DFT results

| crystal | symmetry | system | theory | calculated smallest direct gap [eV] |
|---|---|---|---|---|
| SnZrO4 | No. 65 | at 8 GPa | optB88-vdW | 2.323 |